Computed values

compound  symmetry  system  theory  remark  surface energy [J/m2]
NaNiO$_2$  Pmmn  (100)-oriented surface, thickness t = 11.2 Å  HSE06  doubtful: it includes the strain energy of another functional's geometry  0.4
CoPtCu2  I4/mmm  (100) surface, 5.5 Å film  MS-B86bl  doubtful: it includes the strain energy of another functional's geometry  1.8
Sc$_3$Zr  P$\bar{6}$m2  (11$\bar{2}$0)-oriented surface, thickness t = 8.1 Å  PBEsol  -  1.4
GaPbIO$_6$  P312  (11$\bar{2}$0)-oriented surface, thickness t = 10.3 Å  MACE-MPA-0 (machine-learned potential)  -  0.8